DFT results

## Ba2Pt4AsP in F222
HSE results
density of states N(E) averaged over approximately E_F ± 0.4 eV: 0.269 states/eV per atom
ΔE_mix vs. I41/amd BaPt2P and I41/amd BaPt2As: -7.766 meV/atom